DFT results

DFT-r2SCAN gives Nb4WMn5 [P4/mmm] a formation energy of 0.1 eV/atom. r²SCAN+rVV10 gives Si2C3H6Cl4 [P-1] an electron mass (at 18° from [1−1−1]) of 1.2 m_e, an electron mass (at 11° from [11−1]) of 1.3 m_e and an electron mass (at 12° from [101]) of 2.8 m_e.